Task: estimate the PET-MAD-S 1.6 (machine-learned potential) result for WC-type niobium(III) nitride ((0001) biaxial strain, ε = +1%) (remark: without LO-TO splitting).
Answer: top optical phonon 505 cm-1

Task: estimate the HSE06@PBE result for thortveitite-type magnesium diarsenate (under uniaxial strain of +1.6% in the [100] direction, other dimensions fixed).
Answer: calculated smallest direct gap 5.065 eV

Task: estimate the rSCAN result for tetragonal perovskite barium titanium oxide (under 8 GPa pressure).
Answer: calculated smallest direct gap 2.524 eV
Measurements on BaTiO3 (tetragonal, P4mm) at ambient pressure find a smallest direct gap of 3.05 eV (single crystal, 298 K, from k^2 extrapolation, optical absorption edge).

Task: estimate the GGA-PBEsol result for rock-salt zinc monoxide ((001) biaxial strain, ε = +1.6%).
Answer: mean electron mass 0.18 m_e
Experimentally, unstrained ZnO (wurtzite, P63mc) has an electron mass of 0.27 m_e.

Task: estimate the r²SCAN result for Sr2InPO6 (P4/mmm, #123).
Answer: mean electron mass 0.32 m_e

Q: What does PBE+D3 give for In3GaPSb2As (Pmm2) (-2% uniaxial strain along [001])?
A: The energy relative to the unstrained cell is 1.738 meV/atom and the uniaxial stress, positive in tension is -0.879 GPa.

Q: What does PBE+D3(BJ) give for Hf3ReS4Se4 (P3m1, #156) (under 4 GPa pressure)?
A: The density of states within about 0.4 eV of the Fermi level is 0.339 states/eV per atom, the spin polarisation near the Fermi level is 2.51 % and the largest spin moment on one atom is 0.179 μB.

Task: estimate the LAK result for full-Heusler TiFe2Sn ((001) biaxial strain, ε = +1%).
Answer: calculated smallest direct gap 0.722 eV